At the HSE06 level, A15 vanadium-gallium shows a softest optical mode frequency at q = 0 (negative if unstable) of -152.3 cm⁻¹. At the PBEsol level, Ir8PdPt in #83 shows a softest optical mode frequency at q = 0 (negative if unstable) of 117.9 cm⁻¹. According to HSE06, monocalcium aluminate in #11 (biaxially strained by -0.8% in the (001) plane) has a softest optical mode frequency at q = 0 (negative if unstable) of 159.0 cm⁻¹. At the HSE06 level, Sr2Mg2SiGe in P4mm (-2.25% uniaxial strain along [110]) shows a softest optical mode frequency at q = 0 (negative if unstable) of 93.84 cm⁻¹. According to PBEsol, Ag3TiF7 in #160 (+1% strain applied along the [11-20] axis) has a softest optical mode frequency at q = 0 (negative if unstable) of 44.88 cm⁻¹, an average high-frequency dielectric constant of 3.965 and a static refractive index n(0) averaged over directions of 1.991. At the PBEsol level, Sc4InAl2N7 in R3m shows a softest optical mode frequency at q = 0 (negative if unstable) of 84.72 cm⁻¹, an average high-frequency dielectric constant of 8.775, an isotropic average of the lattice thermal conductivity tensor at room temperature of 11.01 W m-1 K-1, a lattice thermal conductivity κ⊥ (normal to c) at room temperature of 12.11 W m-1 K-1, a lattice thermal conductivity in the c direction at room temperature of 8.807 W m-1 K-1 and an average κL at room temperature (isotopically pure) of 11.01 W m-1 K-1. At the r²SCAN level, CdCN2 in R-3m (-0.75% uniaxial strain along [11-20]) shows a softest optical mode frequency at q = 0 (negative if unstable) of 193.1 cm⁻¹, an average high-frequency dielectric constant of 4.146 and a static refractive index n(0) averaged over directions of 2.036. According to r²SCAN, TiSiC2 in #115 (+2% uniaxial deformation along [001], cell otherwise fixed) has a softest optical mode frequency at q = 0 (negative if unstable) of 147.0 cm⁻¹. According to PBEsol, BSi2As in #122 (biaxially strained by -1.5% in the (001) plane) has a softest optical mode frequency at q = 0 (negative if unstable) of 142.2 cm⁻¹. At the MACE-MPA-0 (machine-learned potential) level, Ba3Lu2O7 in #139 shows a softest optical mode frequency at q = 0 (negative if unstable) of 46.15 cm⁻¹. At the PET-OMat-S (machine-learned potential) level, ZrSnO4 in #119 shows a softest optical mode frequency at q = 0 (negative if unstable) of 136.1 cm⁻¹, an isotropic average of the lattice thermal conductivity tensor at room temperature of 15.44 W m-1 K-1, a lattice thermal conductivity κ⊥ (normal to c) at room temperature of 18.47 W m-1 K-1, a lattice thermal conductivity in the c direction at room temperature of 9.367 W m-1 K-1 and an average κL at room temperature (isotopically pure) of 15.66 W m-1 K-1. According to PBEsol, TaNb3As2P2 in #8 (-3.6% (001) biaxial strain, out-of-plane dimension fixed) has a softest optical mode frequency at q = 0 (negative if unstable) of 143.3 cm⁻¹.